B2 UAs, neutral vacant As site, in the arsenic-rich limit, using a cell of 32 atoms / PET-OMat-S (machine-learned potential) / defect formation enthalpy ΔH_f: 2.68 eV
FeCaPN (1 0 0) in P4/nmm, No. 129, 3.6 Å thin film / vdW-DF-cx / WF: 3.22 eV
Li2GeS3 in Imm2, No. 44 / DFT-r2SCAN / median energy of optical transitions: 6.955 eV
Ga2NiRh4Mn in P4/mmm, No. 123, neutral vacant Ga site (site 2 of 2), relative to the pure elements, supercell of 32 atoms / DFT-PBEsol / defect formation enthalpy ΔH_f: 3.79 eV
ordered Sc0.25In0.5Al0.25N in R3m, No. 160, Si-on-Al substitution, sublattice concentration 1/4 / DFT-r2SCAN / theoretical largest E_g near the Fermi energy: 1.423 eV / theoretical occupied-unoccupied gap: 0.000 eV
Ta4NiP in P4/mcc, (101) surface, 5.7 Å film / DFT (LDA) / WF: 3.94 eV
Sn2Ti2ZrSe10, neutral vacant Se site (next to 1 Sn and 2 Ti) in a sheet, 30 atoms per supercell / BEEF-vdW / ionisation energy: 5.44 eV
Ga2Cu2Y (1 0 0) in P4/nmm, No. 129, 4.0 Å thin film / DFT (LDA) / density of states within about 0.2 eV of the Fermi energy: 0.707 states/eV per atom
Pd8Fe2Sb (1 0 0) in C2/m, No. 12, 13.3 Å thin film / DFT-HSE06 (remark: doubtful: it includes the strain energy of another functional's geometry) / γ_surf: 1.55 J/m^2
SnNi2Sb in P-6m2, No. 187, neutral vacant Sn site, 32 atoms per supercell / AM05 / density of states within about 0.4 eV of the Fermi energy: 0.545 states/eV per atom
BeTe in R-3m, No. 166, As-on-Te substitution, sublattice concentration 1/26 / DFT (LDA) (remark: doubtful: it includes the strain energy of another functional's geometry) / substitution energy: 0.81 eV
CoCuLaP2 in I-4m2, No. 119 / rMS-RPBEl / density of states within about 0.2 eV of the Fermi energy: 0.536 states/eV per atom
Pb2SeTe in P4/nmm, neutral Te vacancy, 32-atom cell / DFT-r2SCAN / theoretical occupied-unoccupied gap: 0.000 eV
SnFe2Sr3O9 in P-3m1, No. 164 / DFT-PBEsol / net magnetization: 0.49 μB/atom
HfCs2Cl4Br2 (1 0 0) in C2/m, No. 12, 6.4 Å thin film / TM (remark: doubtful: it includes the strain energy of another functional's geometry) / γ_surf: 0.14 J/m^2
WTa in P-1, No. 2, neutral vacant W site (site 4 of 4), 32 atoms per supercell / DFT-PBEsol / density of states within about 0.4 eV of the Fermi energy: 0.805 states/eV per atom